LiNi6Si4 in #187; r²SCAN; net magnetic moment: 0.00 μB/atom
KLiO in #64; HSE; net magnetic moment: 0.00 μB/atom
RbH2PO4 in #1; HSE; net magnetic moment: 0.00 μB/atom
Sr4Re7O28Cl in #3; r²SCAN; net magnetic moment: 0.00 μB/atom